Computed values

crystal & functional & remark & segregation energy from its most stable site in bulk Ir (negative if bound) [eV] \\
\hline
Mo diffusion along the fcc Ir Σ3[1$\bar{1}$0](111) STGB & GGA-PBEsol & the same calculation in r2SCAN missed its lab check & -0.08 \\